Calculated properties

- AuK2P (Cmcm): r2SCAN with spin–orbit coupling (remark: The undoped crystal's own electrons and holes change the coefficient by 10 μV/K or more up to 10¹⁹ per cm³ at 900 K, and the second set's often at heavier doping and lower temperature too. Those values hang on the gap, and on giving electrons and holes the same relaxation time. r2SCAN usually makes a gap too narrow. HSE06 gives these bands a gap of 1.41 eV) intrinsic charge-carrier density (ni, 600 K) 4.6e+15 cm⁻³, intrinsic charge-carrier density (ni, 900 K) 2.6e+17 cm⁻³
- NiTm2As2 (P63/mmc): r2SCAN with spin–orbit coupling (remark: The undoped crystal's own electrons and holes change the coefficient by 10 μV/K or more up to 10²¹ per cm³ at 300 K, up to 10²¹ at 600 K and up to 10²¹ at 900 K, and the second set's often at heavier doping and lower temperature too. Those values, of which some even have their sign reversed, hang on the overlap, and on giving electrons and holes the same relaxation time. r2SCAN can close a real gap. In the DFT code and without spin-orbit coupling, HSE06 gives these bands no gap) intrinsic charge-carrier density (ni, 300 K) 8.7e+20 cm⁻³, intrinsic charge-carrier density (ni, 600 K) 9.5e+20 cm⁻³, intrinsic charge-carrier density (ni, 900 K) 1.1e+21 cm⁻³
- RuBiSe (P21/c): HSE06 with spin–orbit coupling intrinsic charge-carrier density (ni, 600 K) 3.9e+16 cm⁻³, intrinsic charge-carrier density (ni, 900 K) 1.3e+18 cm⁻³
- CdO (P3m1): r2SCAN with spin–orbit coupling (remark: The undoped crystal's own electrons and holes change the coefficient by 10 μV/K or more up to 10¹⁹ per cm³ at 300 K, up to 10²⁰ at 600 K and up to 10²⁰ at 900 K, and the second set's often at heavier doping and lower temperature too. Those values, of which some even have their sign reversed, hang on the gap, and on giving electrons and holes the same relaxation time. r2SCAN usually makes a gap too narrow. HSE06 gives these bands a gap of 1.04 eV) intrinsic charge-carrier density (ni, 300 K) 5.2e+17 cm⁻³, intrinsic charge-carrier density (ni, 600 K) 4.8e+18 cm⁻³, intrinsic charge-carrier density (ni, 900 K) 1.5e+19 cm⁻³
- marcasite-type FeP2: r2SCAN with spin–orbit coupling (remark: The undoped crystal's own electrons and holes change the coefficient by 10 μV/K or more up to 10¹⁹ per cm³ at 600 K and up to 10²⁰ at 900 K, and the second set's often at heavier doping and lower temperature too. Those values, of which some even have their sign reversed, hang on the gap, and on giving electrons and holes the same relaxation time. r2SCAN usually makes a gap too narrow. HSE06 gives these bands a gap of 1.54 eV) intrinsic charge-carrier density (ni, 600 K) 9.2e+17 cm⁻³, intrinsic charge-carrier density (ni, 900 K) 1.6e+19 cm⁻³
- WC-type NbN (P-6m2): HSE06 with spin–orbit coupling intrinsic charge-carrier density (ni, 300 K) 9.1e+19 cm⁻³, intrinsic charge-carrier density (ni, 600 K) 1.2e+20 cm⁻³, intrinsic charge-carrier density (ni, 900 K) 1.7e+20 cm⁻³
- CuBiSrSe3 (P21/m): r2SCAN with spin–orbit coupling (remark: The undoped crystal's own electrons and holes change the coefficient by 10 μV/K or more up to 10¹⁸ per cm³ at 300 K, up to 10¹⁹ at 600 K and up to 10²⁰ at 900 K, and the second set's often at heavier doping and lower temperature too. Those values, of which some even have their sign reversed, hang on the gap, and on giving electrons and holes the same relaxation time. r2SCAN usually makes a gap too narrow. HSE06 gives these bands a gap of 0.93 eV) intrinsic charge-carrier density (ni, 300 K) 8.6e+16 cm⁻³, intrinsic charge-carrier density (ni, 600 K) 5.7e+18 cm⁻³, intrinsic charge-carrier density (ni, 900 K) 2.8e+19 cm⁻³
- chalcopyrite MgGeAs2: r2SCAN with spin–orbit coupling intrinsic charge-carrier density (ni, 600 K) 1.3e+14 cm⁻³, intrinsic charge-carrier density (ni, 900 K) 2.3e+16 cm⁻³
- RhAgSe2 (R-3m): HSE06 with spin–orbit coupling intrinsic charge-carrier density (ni, 600 K) 8.3e+16 cm⁻³, intrinsic charge-carrier density (ni, 900 K) 1.6e+18 cm⁻³
- Cu3PS4 (I-42m): r2SCAN with spin–orbit coupling (remark: The undoped crystal's own electrons and holes change the coefficient by 10 μV/K or more up to 10¹⁸ per cm³ at 900 K, and the second set's often at heavier doping and lower temperature too. Those values hang on the gap, and on giving electrons and holes the same relaxation time. r2SCAN usually makes a gap too narrow. HSE06 gives these bands a gap of 2.11 eV) intrinsic charge-carrier density (ni, 600 K) 1.2e+15 cm⁻³, intrinsic charge-carrier density (ni, 900 K) 1.6e+17 cm⁻³
- In4IrBa (Pmma): r2SCAN with spin–orbit coupling (remark: The undoped crystal's own electrons and holes change the coefficient by 10 μV/K or more up to 10²⁰ per cm³ at 300 K, up to 10²¹ at 600 K and up to 10²¹ at 900 K, and the second set's often at heavier doping and lower temperature too. Those values hang on the overlap, and on giving electrons and holes the same relaxation time. HSE06 gives these bands no gap) intrinsic charge-carrier density (ni, 300 K) 3e+21 cm⁻³, intrinsic charge-carrier density (ni, 600 K) 3e+21 cm⁻³, intrinsic charge-carrier density (ni, 900 K) 3e+21 cm⁻³
- SnCu2SeS2 (Cmc21): HSE06 with spin–orbit coupling intrinsic charge-carrier density (ni, 600 K) 4.9e+16 cm⁻³, intrinsic charge-carrier density (ni, 900 K) 8e+17 cm⁻³